DFT results

Formula, Space group, Case, Theory, Remark, Result
LaPtAuIn, R3m, -, r2SCAN+SOC, -, formation energy per atom -0.86 eV per atom
SiGe5P8, Cc, -, vdW-DF2, doubtful: it includes the strain energy of another functional's geometry, formation energy per atom 0.18 eV per atom
monoclinic RbKSb₂S₄, "C2, #5", +0.8% biaxial strain parallel to (001), HSE06, -, average volume per atom 32.7 A^3/atom
Ba2Pb2As2O, I4/mmm, -, PBEsol, -, formation energy per atom -0.94 eV per atom
rhombohedral Mn, "R3̄m, #166", -1% biaxial strain parallel to (0001), PET-OMAD-S (machine-learned potential), -, energy relative to the unstrained structure 3.934 meV/atom; direction-averaged in-plane stress σip (positive for tension) -6.059 GPa
orthorhombic Sr₂AgAuAsPO₈, "Amm2, #38", -, PBEsol, -, compression modulus 94 GPa
tetragonal W₃Mo, "P4/nmm, #129", -, PBEsol, doubtful, "near-Fermi-level density of states (DOS, window half-width ≈ 0.2 eV) 0.467 states/eV per atom"
trigonal TiPt₂S₂Se₄, "P3m1, #156", -0.5% biaxial strain parallel to (0001), GFN1-xTB (tight binding), doubtful: it relaxed to a cell whose proportions differ from the given one's by over 8%, average volume per atom 17.8 A^3/atom